DFT results

Formula & Symmetry & System & Theory & Remark & Result \\
\hline
single Ta atom on suspended 1H-MoS$_2$ monolayer with a nearest opposite-face pair of S vacancies at 4% biaxial tension & - & relaxed adsorption geometry & r2SCAN+rVV10 & - & atoms-in-molecules (AIM) charge on Ta 0.79 e; Hirshfeld atomic spin moment, Ta 0.04 Bohr magnetons; total magnetic moment 1 Bohr magnetons; r$_{min}$(Ta–Mo) 2.51 Å; r$_{min}$(Ta–S) 2.80 Å \\
Ta$_2$O$_5$ (amorphous, 4.7 surface OH per nm²) & - & surface Ta atom (bonded to 5 O, and to N of the adsorbate; 3.7 Å below the adsorbate-free surface's top heavy atom) beside intact adsorbed pyridine, 0.79 nm⁻² coverage & r2SCAN on r2SCAN+rVV10 geometries & one small patch, and a learned potential made the glass; the surface is metastable, as it has a lower form & ground-state q$_{Bader}$(Ta) 2.93 e; Q$_{Bader}$ of Ta (final state, incl. core-hole charge) 2.80 e \\
VN & P$\bar{6}$m2 & Ta dopant on a vanadium site & DFT-r2SCAN & - & partial charge on tantalum from Bader analysis 1.94 e; local magnetic moment on Ta 0 Bohr magnetons; V$_{rel}$ 5.3 Å3; shortest tantalum-nitrogen distance 2.10 Å; shortest tantalum-vanadium distance 2.67 Å \\
bare Ta(110) & - & surface Ta atom (bonded to H and 10 Ta, and to Si of the adsorbate; level with the adsorbate-free surface's top heavy atom) beside reacted SiHCl3 (split into ClSi (on Ta), H (on Ta) and 2 × Cl (on Ta)), coverage 0.81 per nm² & r2SCAN on r2SCAN+rVV10 geometries & other products may be lower & ground-state q$_{Bader}$(Ta) 0.24 e; Q$_{Bader}$ of Ta (final state, incl. core-hole charge) -0.52 e \\